With r2SCAN, we obtain for Sr3RuO5 (Pnma) a formation energy of -2.38 eV/atom. With r2SCAN, we obtain for Fe2InIrO6 (P-3m1) a formation energy of -1.42 eV/atom. With r2SCAN, we obtain for orthorhombic Be4NiO5 (Pmn21, No. 31) a formation energy of -2.57 eV/atom. Calculations on Bi4As2S3 (P-3m1) with r²SCAN+rVV10 yield a formation energy of -0.23 eV/atom. Calculations on trigonal AuGeNbO5 (P3, No. 143) with r2SCAN yield a formation energy of -1.87 eV/atom. With r2SCAN, we obtain for hexagonal Mn2InC (P63/mmc, No. 194) a formation energy of -0.06 eV/atom. With r²SCAN+rVV10, we obtain for triclinic HgWI6 (P-1, No. 2) a formation energy of -0.18 eV/atom. Calculations on tetragonal cadmium diarsenide (I4122, No. 98) with HSE06 yield a formation energy of -0.13 eV/atom. Experiment gives it a formation enthalpy of -4.2 kcal/mol (298 K). With r²SCAN+rVV10, we obtain for orthorhombic AuScTe3 (Pnma, No. 62) a formation energy of -0.68 eV/atom. With r2SCAN, we obtain for rhombohedral MgIn2Ga (R3m, No. 160) a formation energy of -0.07 eV/atom. Calculations on monoclinic TiV2O6 (C2/m, No. 12) with r²SCAN+U yield a formation energy of -2.74 eV/atom. Calculations on monoclinic Ge2WO5 (P21, No. 4) with r2SCAN yield a formation energy of -1.76 eV/atom. Calculations on cubic Co6PtCu (Fm-3m, No. 225) with r2SCAN yield a formation energy of 0.02 eV/atom. Calculations on tetragonal molybdenum disulphide (I-42d, No. 122) with r²SCAN+D4 yield a formation energy of -0.34 eV/atom. As measured, MoS2 (hexagonal, P63/mmc) has a formation enthalpy of -275.7 kJ/mol (298 K). Calculations on rhombohedral Al5BiP4 (R-3m, No. 166) (no spin) with r²SCAN+rVV10 yield a formation energy of -0.48 eV/atom. Calculations on orthorhombic Mo3CrRh11Pt (Amm2, No. 38) with r2SCAN yield a formation energy of -0.23 eV/atom.